First-principles data

[HSE06] Bi2O2(SO4) [C2/c], interstitial hydrogen: trap level E_t − E_v (+/-) = 3.26 eV, trap depth E_c − E_t (+/-) = 0.77 eV
[r²SCAN] RhSbS [P213]: formation energy per atom = -0.7 eV atom⁻¹